Compound, System, Method, Remark, "Effective coordination number in cation layer 1 (counted from the surface, mean of both faces)", "Effective coordination number in cation layer 2 (counted from the surface, mean of both faces)", "Effective coordination number in cation layer 3 (counted from the surface, mean of both faces)"
"slab model of the tetragonal HfO₂ (112) surface (P42/nmc, free-standing, 8 cation layers)", "hkl for a 3.6 × 3.6 × 5.2 Å cell, ε_biax = +3%, bare", r2SCAN+rVV10, not checked against measurements; it may have no barrier to the lower form; only metastable, 4.9, 7.4, 6.7